Computed values

monoclinic hafnium(IV) oxide, carbon–lithium complex (C_{O}–Li_{i}), charge 0, spin 1/2, on the O site with 4 Hf at a mean 2.20 Å, about C1 symmetry, nucleus: Hf with 6 O at 2.03 to 2.25 Å and 1 C at 2.31 Å, 2.31 Å from the atom with the most spin by HSE06 (remark: the isotropic part lacks core polarization) → ¹⁷⁷Hf isotropic hyperfine parameter a_iso 127 MHz, ¹⁷⁷Hf dipolar HFC A_dip (A∥ = A_iso + 2A_dip) 17.8 MHz